Simulation summary

Task: estimate the r²SCAN result for CaO4Sr3 [#65].
Answer: B/G 1.55, longitudinal wave velocity 6.26 km s⁻¹, shear-wave speed cs 3.68 km s⁻¹, average sound speed v_avg 4.08 km s⁻¹, TD 479 K and κL,min 1.2 W/m·K

Q: What does r2SCAN+rVV10 give for MgSb4Se7 [#12]?
A: The conduction-band effective mass along b is 0.12 mₑ, the electron m* at 3° relative to the a axis is 0.17 mₑ and the electron m* at 3° relative to the a–b plane normal is 0.39 mₑ.